Calculated properties

r2SCAN+rVV10 predicts that Si(100)-(2×1) with one Cl on each dimer atom and adsorbed C<sub>2</sub>H<sub>2</sub> (molecularly adsorbed at 0.85 per nm²) (remark: at best metastable, as a reacted form is lower in r2SCAN+rVV10) has an adsorption-induced vacuum level shift of 0.01 eV.